Computed values

Task: estimate the SevenNet-0 (machine-learned potential) result for a neutral Pt antisite on the Sn site in SnPt7 [Fm-3m, no. 225] (supercell of 32 atoms, under platinum-rich conditions).
Answer: formation energy 0.06 eV

Q: What does rev-vdW-DF2 give for a neutral Hf antisite on the Zr site (site 2 of 2) in TiZr2Hf2S10 [Cm, no. 8] (supercell size: 30 atoms, reference: pure elements)?
A: The formation energy is -0.07 eV.

Task: estimate the MACE-MPA-0 (machine-learned potential) result for a neutral vacancy on the Ti sublattice (next to 6 Ga, 2 Ti and 4 Zn) in Ga5Zn2Ti5 [C2/m, no. 12] (supercell size: 36 atoms, reference: pure elements).
Answer: formation energy 1.63 eV

Task: estimate the r2SCAN result for a neutral vacancy on the Ru sublattice in FeRuCaSi2 [I-4m2, no. 119] (supercell size: 25 atoms, reference: pure elements).
Answer: formation energy 1.22 eV

Task: estimate the PET-MAD-S 1.6 (machine-learned potential) result for neutral Cu in an interstitial position in Al4In4As3Sb5 [Cm, no. 8] (supercell size: 32 atoms, reference: pure elements).
Answer: formation energy 1.07 eV

Task: estimate the BEEF-vdW result for a neutral Zr antisite on the Al site in AlRuZr [P31m, no. 157] (supercell size: 27 atoms, reference: pure elements) (remark: doubtful: it includes the strain energy of another functional's geometry).
Answer: formation energy 1.15 eV

Task: estimate the PET-OMat-S (machine-learned potential) result for a neutral vacancy on the Sc sublattice in ZrScLa2As4 [P2/m, no. 10] (supercell size: 32 atoms, reference: pure elements).
Answer: formation energy 4.29 eV

Q: What does PET-OMat-S (machine-learned potential) give for a neutral vacancy on the Si sublattice (site 4 of 6) in SnGe3Si6 [Cm, no. 8] (supercell size: 30 atoms, reference: pure elements)?
A: The formation energy is 2.81 eV.

Q: What does r²SCAN+SOC give for neutral B in an interstitial position in Zn4PdHf [P6/mmm, no. 191] (supercell size: 36 atoms, reference: pure elements) (remark: doubtful: it includes the strain energy of another functional's geometry)?
A: The formation energy is 1.05 eV.

Q: What does r2SCAN give for a neutral native O interstitial in BiYO2F2 [P-4m2, no. 115] (supercell size: 24 atoms, reference: pure elements)?
A: The formation energy is 1.19 eV.

Task: estimate the PBEsol result for a neutral vacancy on the K sublattice in NiKRb2F6 [Fm-3m, no. 225] (supercell size: 40 atoms, reference: pure elements).
Answer: formation energy 3.34 eV

Task: estimate the LDA result for a neutral vacancy on the Te sublattice in Zn2HgSeTe2 [I-4m2, no. 119] (supercell size: 30 atoms, reference: pure elements) (remark: doubtful: it includes the strain energy of another functional's geometry).
Answer: formation energy 1.83 eV

Task: estimate the AM05 result for a neutral vacancy on the Ti sublattice in SnAu2Ti [P4/mmm, no. 123] (supercell size: 32 atoms, reference: pure elements) (remark: doubtful: it includes the strain energy of another functional's geometry).
Answer: formation energy 1.57 eV

Task: estimate the HSE06 result for a neutral Si-on-Ge antisite in GeSi5 [C2] (48-atom cell, Ge-rich) (remark: doubtful: it includes the strain energy of another functional's geometry).
Answer: formation energy -0.04 eV

Task: estimate the r2SCAN result for a neutral Rh-on-Si antisite in ZrRh5Si [P4/mmm] (28-atom cell, from the pure elements).
Answer: formation energy 4.62 eV

Q: What does r²SCAN+rVV10 give for a neutral vacancy on the S sublattice (site 1 of 5) in Mo2WS5Te [P3m1, no. 156] (supercell size: 36 atoms, reference: pure elements)?
A: The formation energy is 3.37 eV.